DFT results

Crystal, Space group, System, Functional, Remark, Result
free-standing (001)-cut slab of Pbca TiO2 (brookite) containing 6 layers of metal atoms, -, "hkl for a 9.2 × 5.4 × 5.1 Å cell, ε_biax = -2%, bare", r²SCAN+rVV10, not checked against measurements; the k-mesh can miss a band edge, mean ionization potential (IP) of the top and bottom surfaces 7.24 eV; electron affinity E_vac − EC (avg. of both sides) 4.82 eV; calculated energy band gap (counting any surface states) 2.42 eV
hexagonal cobalt (Co), "P6_3/mmc, hexagonal", "freestanding NW (wire axis ∥ [0001], D = 1.05 nm), periodic cell of 33 atoms, current parallel to the wire, at 300 K", RPBE on rescaled PBEsol geometries, not checked against measurements; a lower magnetic state may have been missed; the k-mesh may miscount a channel, ballistic conductance at E − EF = -0.2 eV 8.68 G₀; ballistic conductance at E − EF = -0.1 eV 9.34 G₀; ballistic conductance at E − EF = +0.1 eV 10.3 G₀; ballistic conductance at E − EF = +0.2 eV 10.3 G₀
"amorphous Si2N2O surface terminated with 1.7 NH2, 3.4 OH and 3.4 NH groups per nm²", -, "tricarbonyl(trimethylenemethane)ruthenium adsorbed on a full inhibitor layer of (dimethylamino)trimethylsilane (bound by SiMe3(NMe2) + H* → SiC3H9* + C2H7N; 2.5 per nm²), lateral cell area: 1.18 nm²", HSE06-D3(BJ)//r²SCAN+rVV10, not checked against measurements; one patch of a glass that a learned potential made; the slab has a lower form, molecular ΔE_ads (negative for binding) -0.46 eV
gas-phase dissociation Hf(EtCp)(NMe2)3 → Hf(EtCp)(NMe2)2 + NMe2, -, -, B2GP-PLYP-D3(BJ)//ωB97X-D3(BJ), not checked against measurements, dissociation energy at 0 K 3.97 eV
(0001)-oriented 4H-SiC with a single OH attached to every outermost silicon atom, -, "Al atom (bonded to 3 C, and to O of the surface) of intact adsorbed AlEt3, 1.02 nm⁻² coverage", PBEsol ΔSCF on r²SCAN+rVV10 geometries, not checked against measurements; an idealized termination, ΔBE(Al 2p3/2) relative to Al bound to 3 C in TEAl vapor -1.98 eV
intermediate in the aqueous cleavage of the Si-As bond of SiH2(OH)-AsH2 (a cluster model of arsenic-doped silicon) by HF2⁻, -, "3 further explicit waters, etchant at 1 mol/L, associative path; at this point: adduct", B3LYP-D4/C-PCM, -, r(Si–As_leaving) 2.402 angstrom; d(Si–F) of the new bond 1.765 angstrom; angle θ between the newly formed bond and the bond to the leaving group (LG) 91 deg
"Ru(EtCp)2 adsorbed on fluorinated β-Ga2O3(010), with 2.9 terminal F and 8.7 bridging F per nm²", -, "coverage 0.73 per nm², intact", RPBE-D3//r²SCAN+rVV10, "not checked against measurements; the surface is metastable, as it has a lower form; a bond of the surface opens", adsorption energy (negative if bound) -1.55 eV
Si(111) covered by 1 ML H (one per top Si atom), -, "etch step (*Si)SiBr3 → *SiBr + SiBr2(g) (SiBr2 leaving), lateral cell area of 1.15 nm²", r²SCAN+rVV10, -, "Si-Br separation at the saddle point (bond formed in the reaction) 2.54 angstrom; r(Si-Br) at the TS, bond broken 2.47 angstrom; r‡(Si-Si), bond cleaved in the reaction 2.75 angstrom; lower bound on ν‡, the imaginary frequency at the saddle point 109 cm⁻¹"